At the AK13 level, CsCuCdS₂ in Cmme (on the lattice of CsCuCdSe2) shows a calculated band gap of 3.29 eV.